Simulation summary

| compound | system | method | remark | result |
|---|---|---|---|---|
| the gas-phase reaction Zn(guan)2 → Zn(guan) + guan | guan: N,N'-diisopropyl-2-dimethylamidoguanidinato | PBE0-D3(BJ) | not checked against measurements | bond dissociation enthalpy at 298 K 363.4 kJ/mol; reaction entropy at 298 K and 1 bar 224 J/(mol K) |
| gas-phase reaction Ge(SiH3)Cl3 → Ge(SiH3)Cl2 + Cl | - | r2SCAN-D4//PBE0-D3(BJ) | - | bond dissociation enthalpy at 298 K 369.9 kJ/mol |
| gas-phase reaction In(NCO)3 → In(NCO)2 + NCO | - | ωB97M-V//PBE0-D3(BJ) | not checked against measurements | bond dissociation enthalpy at 298 K 344.1 kJ/mol; Gibbs energy of reaction at 298 K and 1 bar 295 kJ/mol; Gibbs energy of reaction at 500 K and 1 bar 260 kJ/mol; Gibbs energy of reaction at 700 K and 1 bar 224 kJ/mol |
| gas-phase reaction SnCl3(OPh) → SnCl3 + OPh | - | ωB97M-V//PBE0-D3(BJ) | not checked against measurements | bond dissociation enthalpy at 298 K 229.2 kJ/mol; Gibbs energy of reaction at 298 K and 1 bar 178 kJ/mol; Gibbs energy of reaction at 500 K and 1 bar 140 kJ/mol; Gibbs energy of reaction at 700 K and 1 bar 103 kJ/mol |
| gas-phase reaction SnMe3(NHtBu) → SnMe3 + NHtBu | - | CCSD(T)//PBE0-D3(BJ) | not checked against measurements | bond dissociation enthalpy at 298 K 305.4 kJ/mol |
| the gas-phase reaction NiCl → Ni + Cl | - | ωB97M-V//PBE0-D3(BJ) | unsure, as CCSD(T) disagrees; a ground state's spin is unsure | bond dissociation enthalpy at 298 K 374.0 kJ/mol; Gibbs energy of reaction at 298 K and 1 bar 344 kJ/mol; Gibbs energy of reaction at 500 K and 1 bar 324 kJ/mol; Gibbs energy of reaction at 700 K and 1 bar 303 kJ/mol |
| the gas-phase reaction RuCpEt(CO)2 → RuCp(CO)2 + Et | - | r2SCAN-D4//PBE0-D3(BJ) | not checked against measurements | bond dissociation enthalpy at 298 K 203.4 kJ/mol |
| the gas-phase reaction SiCl2(C2H4) → SiCl2 + C2H4 | - | r2SCAN-D4//PBE0-D3(BJ) | not checked against measurements | bond dissociation enthalpy at 298 K 119.3 kJ/mol |